formula, symmetry, method, result
tetragonal Ga4NiSc5, "P4/mmm, no. 123", r²SCAN, ρλ product along the least favorable axis 26.1 ×10⁻¹⁶ Ω m²
monoclinic YBa2F8, "C2/m, no. 12", r²SCAN, ρλ product along the least favorable axis 194 ×10⁻¹⁶ Ω m²; degree of spin polarization of the current -100 %